First-principles data

[HSE06] gamma-magnesium dihydride, started as Pca21 (remark: doubtful: it includes the strain energy of another functional's geometry): E − E_rutile = 0.59 meV per atom